r²SCAN molecular dynamics gives the recoil ejection of SiH2 from the surface of H-passivated Si₀.₅Ge₀.₅(100)-2×1 (one H on every dimer atom) after an uptake of 0.8 HCl/nm² (kick along the outward normal to the group SiH2 as a whole, which has 2 Si-Si bonds to the surface and whose Si lies 1.84 Å below the highest atom, 1.22 nm² cell at 0 K, one trajectory after a recoil of 6.202 eV) a peak force opposing SiH₂ ejection of 3.61 eV/Å, an outward normal displacement Δz of SiH₂ at the force maximum of 1.06 angstrom, an outgoing polar angle θ_out of SiH₂ at the point of escape of 14 deg, a lateral center-of-mass kinetic energy of SiH₂ upon detachment from the surface of 0.01 eV, a kinetic energy of SiH₂ in its center-of-mass frame as it clears the surface of 0.06 eV and a slab kinetic energy as SiH₂ clears the surface of 0.66 eV.